Computed values

DFT-PBE gives AlBN2 in Cm a calculated bandgap of 2.19 eV.

PET-OMat-S (machine-learned potential) gives PbFCl-type OSZr (+1.5% isotropic strain within the (001) plane) an E_strained − E_unstrained of 5.744 meV atom⁻¹ and a half-trace of the in-plane stress tensor (compression negative) of 4.420 GPa.

DFT-PBEsol predicts that CaAl2ZrO6 in Imm2 has a reciprocal of the direction-averaged inverse hole effective mass of 1.162 m₀.

DFT-PBEsol predicts that Cu in Fm-3m (remark: doubtful) has a polycrystalline longitudinal sound velocity of 5.237 km/s, a transverse elastic wave velocity in the polycrystal of 2.570 km/s and an elastic-constant Debye temperature TD of 383.7 K. Experiment gives it a longitudinal speed of sound of 5 km/s (298 K), a transverse speed of sound of 2320 m/s (A1 (fcc)) and a Debye temperature of 343 K (calorimetric, low temperature).

DFT (LDA) gives WCrTe4 in P-6m2 (remark: doubtful: it includes the strain energy of another functional's geometry) a heat of formation of -0.02 eV per atom.

SCAN predicts that CuLi2Sb in Fm-3m has an average volume per atom of 15.4 Å^3/atom.

DFT-PBE predicts that Ge7Si5Sn2 in Imm2 (Imm2 configuration, 48% heteroatomic pairs) (remark: doubtful: it includes the strain energy of another functional's geometry) has an energy relative to the Imm2 ordering with 29% unlike pairs of -5.608 meV atom⁻¹.

DFT-PBE predicts that Co3GePtSi3 in Pm has a total density of states (TDOS) at EF of 0.315 states/eV per atom.

DFT (LDA) gives HfZr in P-6m2 (-1% isotropic strain within the (0001) plane) a lowest ω_opt(Γ) (< 0 if imaginary) of 69.70 1/cm.

MACE-MPA-0 (machine-learned potential) gives AlMo2W in Ama2 (-1.2% [001] uniaxial strain) an average volume per atom of 15.3 Å^3/atom.

DFT-PBEsol predicts that Ga5PAs4 in R3m (+0.5% biaxial strain in the (0001) plane) has a calculated min. direct gap of 0.581 eV. In the lab, GaP0.2As0.8 (alloy, F-43m) shows a band gap of 1.67 eV (polycrystal, 1e+17 carriers per cm³, 300 K, direct, electroreflectance).

PET-OMAD-S (machine-learned potential) predicts that Sc3InN4 in Pm-3m has a heat of formation of -1.48 eV per atom.